- PbSnMgTe3 (lead tin magnesium telluride) [C2]: mBJ median energy of optical excitations 2.536 eV
- Zr-Sn compound Zr2Sn [I4/mcm]: MS2 density of states N(E) averaged over approximately E_F ± 0.2 eV 0.457 states/eV per atom